Within DFT (PBEsol), Cs4AuCl3 (space group Pm-3m) is found to have a harmonic mean of the directional hole effective masses of 0.474 m_e, a Voigt–Reuss–Hill shear modulus of 6.32 GPa, a Young's modulus E in the Hill approximation of 16.41 GPa, an elastic constant C11 of 32.19 GPa, an elastic constant C12 of 4.20 GPa and an elastic constant C44 of 3.47 GPa.

RbBiOTe (space group R3m) was studied in r2SCAN+rVV10 (remark: doubtful), where its harmonic mean of the directional hole effective masses equals 0.273 m_e.

barium molybdate(VI) (BaMoO4) (space group Cmcm) was studied in DFT (PBEsol) (remark: doubtful), where its harmonic mean of the directional hole effective masses equals 5.862 m_e.

RbMgAuTe2 (space group Cmme) was studied in r2SCAN meta-GGA (remark: doubtful), where its harmonic mean of the directional hole effective masses equals 0.641 m_e.

Rb2MgI3Cl (space group Immm) was studied in DFT (PBEsol) (remark: doubtful), where its harmonic mean of the directional hole effective masses equals 1.716 m_e.

Within SCAN, GaSeF (space group P2_1/m) is found to have a harmonic mean of the directional hole effective masses of 2.040 m_e.

Within DFT (PBEsol), BaCa2C3N6 (space group C2/m) is found to have a harmonic mean of the directional hole effective masses of 0.915 m_e, a Voigt–Reuss–Hill shear modulus of 16.77 GPa, a Young's modulus E in the Hill approximation of 46.37 GPa, an ω_max(Γ) of the simulation cell of 2053 1/cm, a mixing enthalpy with respect to R-3m CaCN2 and R-3m BaCN2 of 11.76 meV atom⁻¹ and a νH of 0.382.

Within DFT (PBEsol), MgY2SiO6 (space group R-3) (remark: doubtful) is found to have a harmonic mean of the directional hole effective masses of 1.957 m_e.

CsKRb2Ag4Te4 (space group I4mm) was studied in r2SCAN meta-GGA (remark: doubtful), where its harmonic mean of the directional hole effective masses equals 0.471 m_e.

Zr2TaNb5S12 (space group P1) was studied in r2SCAN meta-GGA (remark: doubtful), where its harmonic mean of the directional hole effective masses equals 3.667 m_e.

Within r2SCAN meta-GGA, CsLiSe (space group P4/nmm) is found to have a harmonic mean of the directional hole effective masses of 1.040 m_e.

Within TASK, In2AlP2As (space group P3m1) is found to have a harmonic mean of the directional hole effective masses of 0.263 m_e.

Cd3PbSTe3 (space group P3m1) was studied in DFT (PBEsol), where its harmonic mean of the directional hole effective masses equals 0.344 m_e.

Li2TiTeO6 (space group R3) was studied in r2SCAN meta-GGA, where its harmonic mean of the directional hole effective masses equals 3.330 m_e and its ω_max(Γ) of the simulation cell equals 699.3 1/cm.

Within HSE06+D3(BJ), AgAuBr4 (space group C2/c) is found to have a harmonic mean of the directional hole effective masses of 0.877 m_e.

Y2ScIn3Se6 (space group C2/m) was studied in HSE06 hybrid DFT, where its harmonic mean of the directional hole effective masses equals 0.216 m_e and its mixing enthalpy with respect to R-3m ScInSe2 and R-3m YInSe2 equals 5.271 meV atom⁻¹.

AuAlTe2 (space group I-42d) was studied in AM05 (remark: doubtful: the gap is so narrow that the bands may be inverted), where its harmonic mean of the directional hole effective masses equals 0.078 m_e.

BeCd3Se4 (space group I-42m) was studied in vdW-DF3-opt2, where its harmonic mean of the directional hole effective masses equals 0.218 m_e.

CsAu3Te2 (space group P-3m1) was studied in r2SCAN meta-GGA (remark: doubtful: it relaxed to a cell whose proportions differ from the given one's by over 8%), where its harmonic mean of the directional hole effective masses equals 0.938 m_e.

CsKRb2Br4F4 (space group Amm2) was studied in DFT-LDA, where its harmonic mean of the directional hole effective masses equals 1.949 m_e and its mixing enthalpy with respect to I4mm CsRbBr2F2 and I4mm KRbBr2F2 equals 7.692 meV atom⁻¹.

Within DFT-LDA, PbZn2Te3 (space group Imm2) is found to have a harmonic mean of the directional hole effective masses of 0.336 m_e.

Within DFT (PBEsol), zinc metasilicate (ZnSiO3) (space group C2/m) (remark: doubtful) is found to have a harmonic mean of the directional hole effective masses of 1.183 m_e.

Al2Se2S (space group Cm) was studied in HSE06+D3(BJ) (remark: doubtful), where its harmonic mean of the directional hole effective masses equals 0.555 m_e.

Within LAK, Mg4AlNbO8 (space group F-43m) is found to have a harmonic mean of the directional hole effective masses of 1.860 m_e.